r2SCAN gives Sr3In4Sn2 (space group C2/m) an electrons per atom (filled shells, Sn 5p) of 3.4 and a band centre from the Fermi level (filled shells, Sn 5p) of -2.25 eV. r2SCAN shifted to the HSE06 gap gives Bi4FeS7 (space group C2/m) a refractive index at long wavelengths of 3.25, an electronic permittivity of 10.5, a refractive index at 589 nm of 3.80, a birefringence at long wavelengths of 0.394, a birefringence at 589 nm of 0.800 and an onset of direct absorption at 1 per μm of 2.05 eV. r2SCAN gives Pt3CuB (space group C2/m) an interband ε2 (0.5 eV) of 79, an interband ε2 (0.75 eV) of 57, an interband ε2 (1 eV) of 36, an interband ε2 (1.25 eV) of 29, an interband ε2 (1.5 eV) of 26 and an interband ε2 (2 eV) of 16. r2SCAN+U+rVV10 predicts that TlMn2InCl6 (space group C2/c) has a volume of 28.5 Å³/atom.